Formula, Space group, Case, Theory, E_strained − E_unstrained [meV/atom], Mean in-plane stress σ_∥ (positive = tensile) [GPa]
W3Ge2Si4, Fmm2, +1.6% biaxial strain in the (010) plane, DFT (r2SCAN), 11.69, 8.145